Computed values

With MACE-MPA-0 (machine-learned potential), we obtain for PtFe₂ [P3̄m1, No. 164] a volume of 13.7 Å³ per atom.
With DFT (LDA), we obtain for ZrMo₂SnS₈ [P2, No. 3] (remark: doubtful: it includes the strain energy of another functional's geometry) a formation energy of -0.85 eV per atom.